Compound & Symmetry & Method & V_zz(Ag) [×10²¹ V/m²] & Asymmetry parameter of the electric field gradient at Ag & V_zz(Pb) [×10²¹ V/m²] & Asymmetry parameter of the electric field gradient at Pb & V_zz(In) [×10²¹ V/m²] & Asymmetry parameter of the electric field gradient at In \\
\hline
trigonal AgPbInCl₆ & P3̄1c, No. 163 & r2SCAN+rVV10 & 1.29 & 0.00 & 1.70 & 0.00 & 0.043 & 0.00 \\